Calculated properties

When NH₂NH on CO/Mo(321) at a precoverage of 9.0 CO/nm² (in-plane cell area 1.11 nm²) is calculated with rev-vdW-DF2 (remark: the layer rearranges into a higher form than its reference, and a lower one may exist; the layer has a lower arrangement that the search missed; the search may have missed a lower arrangement of the layer), the minimum adsorbate–surface N–Mo distance is 2.12 Å, the r(N–H) within the adsorbate is 1.03 Å and the intra-adsorbate N–N bond length is 1.44 Å.